| compound | space group | system | method | remark | result |
|---|---|---|---|---|---|
| amorphous SiO2 with 4.1 OH per nm² | - | Si atom (in C2H6ClSi; bonded to 2 C and Cl, and to O of the surface) of the adsorbed product of the step O-H* + SiMe3Cl → O-SiMe2Cl* + CH4, coverage 0.69 per nm² | r²SCAN ΔSCF on r²SCAN+rVV10 geometries | its lab check passed, but had no case like this; one small patch, and a learned potential made the glass; the surface is metastable, as it has a lower form; the product may have lower forms | binding energy Eb of the silicon 2p3/2 level with respect to the vacuum level of the surface without adsorbates (calibrated to one measured line) 107.83 eV; Si 2p3/2 binding energy shift relative to the substrate peak -1.03 eV; Si 2p3/2 BE shift from the substrate line (initial-state part only) -0.86 eV; Si 2p3/2 final-state shift vs. the substrate line -0.17 eV |
| clean a-InGaZnO4 slab | - | Zn atom (in CH3Zn; bonded to C, and to 2 O of the surface) of reacted ZnMe2 (split into CH3Zn (on O) and CH3 (on In)), areal coverage of 0.86 per square nanometer | r²SCAN ΔSCF on r²SCAN+rVV10 geometries | not checked against measurements; one small patch, and a learned potential made the glass; other products may be lower | core-level Zn 2p3/2 binding-energy shift (relative to Zn bonded to 2 C in gaseous ZnMe2) -1.36 eV; initial-state part of the Zn 2p3/2 shift (relative to Zn bonded to 2 C in gaseous ZnMe2) -0.17 eV; final-state (screening) part of the Zn 2p3/2 shift (relative to Zn bonded to 2 C in gaseous ZnMe2) -1.19 eV |
| stack of SiO2 on Si(001) (model 2) | - | IF1 | DFT-HSE06 | one small model of the interface; this method missed its lab check | valence band edge of Si relative to that of amorphous SiO2 3.76 eV; conduction band offset (CBO) of amorphous SiO2 relative to Si, positive if the amorphous SiO2 CBM is higher 2.58 eV |
| amorphous indium gallium zinc oxide with an atomic ratio of In:Ga:Zn = 2:2:1 | - | O atom (bonded to 2 In and 1 Ga; 1.91 Å from the defect) at interstitial H (charge +1; as a hydroxyl; nearest metals In at 2.6 Å, Ga at 2.6 Å, In at 2.7 Å, Ga at 2.7 Å and Ga at 3.0 Å) | DFT-r2SCAN | such values missed their lab check; a learned potential made the glass | oxygen-17 quadrupolar coupling C_Q 3.33 MHz; asymmetry parameter η of the electric field gradient tensor 0.81 |
| layered hexagonal (held flat) Al0.67Sc0.33N with B on 16.7% of the cation sites | - | clamped to the wurtzite phase's (0001) plane at +1% biaxial strain, one quasi-random Al24Sc16B8N48 cell | r²SCAN+rVV10 | - | mean qB(Al) 2.50 e; mean qB(Sc) 1.88 e; mean qB(B) 2.24 e; mean qB(N) -2.25 e |
| silicon-I | - | Zn-vacancy complex, overall spin moment 0 μB when the defect charge is 0, 1 μB when it is -1 | DD-r²SCAN | it has rearranged away from the named sites | (0/−1) CTL above the VBM 0.69 eV; (0/−1) CTL below the CBM 0.46 eV |
| gas-phase reaction Nb(OiPr)5 + H2O → Nb(OH)(OiPr)4 + iPrOH | - | - | PBE0-D3(BJ) | not checked against measurements; the saddle lies below the separated products; the reactants first form a complex; the barrier from the reactants' complex may be much higher | enthalpy of activation at 298 K (one step, relative to separated reactants) -19.8 kJ/mol; activation entropy at 298 K and 1 bar for a single step, relative to separated reactants -174 J/(mol K) |
| amorphous In-Ga-Zn oxide (In:Ga:Zn = 3:2:1) | - | Ga atom (neighbours O at 1.79, 1.83 and 1.87 Å; nearest metal Ga at 2.73 Å; 1.84 Å from the defect) with the most spin in its sphere at an O vacancy (charge +1; the missing O was bonded to 2 In and 2 Ga; nearest metals Ga at 1.8 Å, Ga at 1.9 Å, In at 2.2 Å, In at 2.4 Å and Ga at 3.5 Å) | DFT-r2SCAN | a learned potential made the glass; this form is never the stable one in HSE06 | l = 0 component of the spin population in the atom's PAW augmentation sphere 0.040 electrons; p-projected spin density integrated over the atomic PAW sphere 0.078 electrons; d-orbital spin population in the atom's PAW sphere 0.020 electrons |
| an isolated pair of neutral Se and Nb atoms | - | lowest electronic state found, classical scattering by the repulsive part of the potential, by centre-of-mass energy | scalar-relativistic CCSD(T) | not checked against measurements; less sure, as one determinant describes the pair poorly | elastic momentum-transfer cross section Qm at 100 eV 4.63 Å²; elastic momentum-transfer cross section Qm at 300 eV 2.87 Å²; elastic momentum-transfer cross section Qm at 1000 eV 1.51 Å²; elastic momentum-transfer cross section Qm at 3000 eV 0.810 Å² |
| Ru(0001) with one fcc-bound H atom per top-layer Ru atom | - | surface Ru atom (bonded to 9 Ru, and to F of the adsorbate; level with the adsorbate-free surface's top heavy atom) beside adsorbed atomic F, areal coverage of 0.99 per square nanometer | r²SCAN ΔSCF on r²SCAN+rVV10 geometries | its lab check passed, but had no case like this; at best metastable, as a reacted form is lower | Ru 3d5/2 binding energy (referenced to the Fermi level, calibrated to one measured line) 280.27 eV; Ru 3d5/2 binding energy shift relative to the substrate peak 0.27 eV; Ru 3d5/2 BE shift from the substrate line (initial-state part only) 0.38 eV; Ru 3d5/2 final-state shift vs. the substrate line -0.11 eV |
| Sb–Xe pair (neutral atoms, isolated) | - | lowest state identified, negative values mean the xenon end is negative | scalar-relativistic r²SCAN | - | permanent dipole moment (PDM) at R = 2.4 Å 3.46 D; permanent dipole moment (PDM) at R = 2.6 Å 3.15 D; permanent dipole moment (PDM) at R = 2.8 Å 1.90 D; permanent dipole moment (PDM) at R = 3 Å 1.48 D; permanent dipole moment (PDM) at R = 3.25 Å 1.02 D; permanent dipole moment (PDM) at R = 3.5 Å 0.66 D |
| amorphous indium gallium zinc oxide with an atomic ratio of In:Ga:Zn = 1:2:1 | - | Ga atom (bonded to 4 O; 3.57 Å from the defect) at an O vacancy (charge +2; the missing O was bonded to 1 In, 2 Ga and 1 Zn; nearest metals Ga at 2.4 Å, Zn at 2.5 Å, In at 2.5 Å, Ga at 2.8 Å and Ga at 3.6 Å) | HSE06 on r²SCAN geometries | such values missed their lab check; a learned potential made the glass | ⁷¹Ga quadrupole coupling C_Q (eQV_zz/h) 11.5 MHz |
| SiI3CH3* → CH3* + SiI3* on TiSi2(021) (C49, Si-term., a < c < b) | - | - | harmonic transition-state theory on RPBE//rev-vdW-DF2 | the surface itself rearranges; an adsorbate has partly split; a lower path, on which other bonds change too, may exist; only an estimate, as no saddle converged | base-10 logarithm of the per-site reverse rate constant in s⁻¹ at 300 °C and unit coverages 1.4 |
| gaseous ZrOI | - | name: iodooxozirconium | ωB97M-V//ωB97X-D3(BJ) | not checked against measurements | vertical ionization potential 7.11 eV; adiabatic ionization potential 7.06 eV |
| N-for-O substitution in amorphous In-Zn oxide with 1 In to every 2 Zn | - | O site originally coordinated by two Zn at 1.95 and 2.03 Å and two In at 2.12 and 2.51 Å | DFT-HSE06 | a learned potential made the glass; not checked against measurements, and a related check on crystals missed; a single hole may be bound too weakly; one site in one model; includes a lasting rearrangement of the glass | effective U parameter (correlation energy) 0.15 eV |
| the aqueous cleavage of the Si-N bond of SiH3-NHSiH3 (a cluster model of hydrogen-rich nitride or polysilazane) by OH⁻ | - | 3 further explicit waters, etchant at 1 mol/L, associative path | ωB97M-V/C-PCM//B3LYP-D4 | this method missed its lab check; ωB97M-V's Si-N barriers are far below those from measured etch rates | maximum Gibbs energy rise from the reactants or any minimum to a later transition state at 25 °C 42.3 kJ/mol; log10 of the pseudo-first-order Eyring rate constant per bond in s⁻¹ at 25 °C and 1 mol/L etchant 5.4 |
| the reaction AlH(CH3)Br* → AlH(CH3)* + Br* on Al-terminated Al3Ta(110) | - | - | harmonic transition-state theory on optB88-vdW//rev-vdW-DF2 | the same calculation in rev-vdW-DF2 missed its lab check on barriers; no saddle was found on the path | decadic logarithm of the forward rate coefficient in s⁻¹ at 200 °C 9.3; decadic logarithm of the forward rate coefficient in s⁻¹ at 300 °C 10.2; decadic logarithm of the forward rate coefficient in s⁻¹ at 400 °C 10.8; base-10 logarithm of the per-site reverse rate constant in s⁻¹ at 300 °C and unit coverages 13.1; log10 of the reaction probability per gas-surface collision at 300 °C 0.0 |
| amorphous indium gallium zinc oxide with an atomic ratio of In:Ga:Zn = 1:3:6 | - | O atom (bonded to 4 Zn at 1.90 to 2.03 Å), pristine, quenched model 4 | DFT-r2SCAN | such values missed their lab check; a learned potential made the glass | oxygen-17 quadrupolar coupling C_Q -2.45 MHz; asymmetry parameter η of the electric field gradient tensor 0.65 |
| the reaction CH3CCH* → CH3CC* + H* on Si-terminated MnP-type RhSi(011) (axes b < a < c) | - | - | r²SCAN+rVV10//rev-vdW-DF2 | the same calculation in rev-vdW-DF2 missed its lab check | energy barrier for the surface reaction from the adsorbed initial state 1.19 eV; transition-state energy referenced to the vapor-phase reactant -1.10 eV |
| β-silicon nitride | #176 | O at an interstitial site adjacent to a Ge atom occupying a Si lattice site, charge -1, spin 1/2, about C1 symmetry, nucleus: Ge with 4 N at 1.82 to 1.83 Å, part of the defect, 2.71 Å from the atom with the most spin | PBEsol on HSE06 geometries | this charge is never the stable one; the isotropic part lacks core polarization | isotropic ⁷³Ge hyperfine constant 0.11 MHz; uniaxial part (A∥ − A_iso)/2 of the Ge-73 hyperfine tensor -0.22 MHz |
| RP-type layered perovskite Sr5Ti4O13 | - | (001) film clamped to the lattice of SrRuO3, space group Ccc2 | r²SCAN+rVV10 | not checked against measurements; its symmetry isn't settled | relative contribution of O orbitals to the VB edge 0.99; Ti character of the CBM 0.95 |
| ZrO2:Sr (Pca2₁, 3.12% cation-site substitution, 1.56% of O sites vacant for charge balance) | - | (111) film, in-plane biaxial strain -2%, a single quasi-random Zr31SrO63 configuration | r²SCAN+rVV10 | - | mean qB(Sr) 1.59 e; mean qB(Zr) 2.68 e; mean qB(O) -1.34 e |
| reaction Al(dmap)(CH3)* → Al(dmap)* + CH3* on Cu(111) | - | dmap: 1-dimethylamino-2-propoxide | optB88-vdW//rev-vdW-DF2 | the same calculation in rev-vdW-DF2 missed its lab check | energy barrier for the surface reaction from the adsorbed initial state 0.79 eV |
| BCl/Mo(111) | - | - | rev-vdW-DF2 | some starts fell apart, so it may be short-lived | closest B(ads)–Mo(surf) contact 2.22 Å; closest Cl(ads)–Mo(surf) contact 2.60 Å; boron–chlorine bond length in the adsorbate 1.89 Å |